DFT results

MnRb2Cl6 (space group Fm-3m, No. 225) by Boltzmann equation in r2SCAN => coherence fraction κC/(κP + κC) at room temperature from r2SCAN BTE calculations 14.33 %, mean fractional phonon linewidth at room temperature from r²SCAN Boltzmann transport calculations 6.11 %